crystal; system; functional; remark; electric quadrupole coupling constant C_Q of the O-17 nucleus [MHz]
InGaZnO₄ (amorphous); "O atom (bonded to 2 In and 2 Ga; 2.35 Å from the defect) at interstitial H (charge +1; as a hydroxyl; nearest metals Ga at 2.4 Å, Zn at 2.4 Å, Zn at 2.5 Å, Zn at 2.8 Å and Ga at 2.9 Å)"; HSE06 on r2SCAN geometries; "such values missed their lab check; a learned potential made the glass"; 2.82